First-principles data

Crystal & Symmetry & Functional & Theoretical widest DOS gap near the Fermi level E$_F$ [eV] & Theoretical gap between the highest occupied and lowest unoccupied levels [eV] & Highest spin moment of any atom [μB] \\
\hline
Ba2CuTeO6 & I4/mmm & r2SCANh & 1.760 & 1.760 & 0.761 \\